tetragonal La2TmRu2 (0 0 1) surface (I4/mmm, tetragonal) / r²SCAN / surface energy γ 0.36 J m-2